[HSE06] V_O defect in the interface region of a-La2O3 on a-SiO2, 4.9 Å deep in the a-La2O3 layer measured from interface 2, bonded to 4 La (remark: one site in one model; shallow levels aren't counted; the defect moves or rebonds away from this site; a lower structure may be missing): stable charge state q at E_F = E_V (amorphous La2O3) = 2 e, stable defect charge for the Fermi level at the bottom of the conduction band of amorphous La2O3 = 0.00 e